Calculated properties

crystal & space group & case & method & result \\
\hline
SrSn3Ti4O12 & Amm2 & -1% uniaxial strain along [010] & HSE06 & theoretical min. direct gap 2.395 eV \\
Fe-Cu-Pt compound Fe$_{4}$Cu$_{3}$Pt$_{2}$ & Imm2 & - & HSE06 & atomic volume 13 Å³/atom \\